We ran DFT (PBE) on the (100) facet of orthorhombic PtSi (film thickness 5.7 Å) and found that its density of states N(E) averaged over approximately EF ± 0.2 eV is 0.569 states/eV per atom.
When the (010) facet of FeNiB2 (space group No. 38) (film thickness 5.8 Å) is calculated with DFT (PBE), the density of states N(E) averaged over approximately EF ± 0.2 eV is 0.634 states/eV per atom, the spin polarization ratio near the Fermi energy is -20.79 % and the maximum site-projected spin moment is 2.002 Bohr magnetons.
We ran r2SCAN meta-GGA on the (111) facet of NiAg3 (space group No. 221) (film thickness 6.8 Å) and found that its WF is 4.7 eV.
When the (111) facet of α-Ta (film thickness 9.6 Å) is calculated with ADP (force field), the γ_surf is 3.2 J m-2. In the lab, Ta (Im-3m) shows a mean surface energy of 2.5 J/m² (solid at melting point).
When ZnSnAs2 (space group P3m1) is calculated with DFT (PBE) (remark: without LO-TO splitting), the highest phonon wavenumber at q = 0 (without LO–TO splitting) is 227 cm⁻¹.
When PbSiGeC (space group No. 24) is calculated with MACE-MPA-0 (machine-learned potential), the cell volume per atom is 19 Å^3/atom.
When a neutral yttrium vacancy (VY) (site 3 of 3) in Y3Sc4InN8 (space group No. 6) (32 atoms per supercell) is calculated with r2SCAN meta-GGA (remark: doubtful: the moment doesn't fit the electron count, so bands are partly filled on this k-mesh), the total magnetic moment per cell is 2.731 Bohr magnetons and the maximum site-projected spin moment is 0.372 Bohr magnetons.
When the (010) surface of BaN2 (space group C2/c) (4.4 Å film) is calculated with r2SCAN meta-GGA, the γ_surf is 0.7 J m-2.